DFT results

1. isolated Bi adatom on Rh(110): DFT-PBEsol distance to the closest Rh atom at the transition state for the easiest surface hop 2.58 angstrom, adatom height at the transition state of the easiest hop, relative to the clean surface's outermost atom 1.60 angstrom, Bader charge at the saddle point of the lowest-barrier hop 0.44 e, magnitude of the Hirshfeld atomic spin population N↑ − N↓ of the adatom at the easiest hop's saddle point 0.00 μ_B